When CrPd9Ag2 (space group P4/mmm) (AFM stacking of FM (110) layers) is calculated with r²SCAN, the density is 11.21 g cm⁻³ and the mean distance to the closest neighbouring atom is 2.736 Å.

We ran GGA-PBEsol on Si3NbO8 (space group Cmmm) and found that its V/N is 8.8 A^3/atom.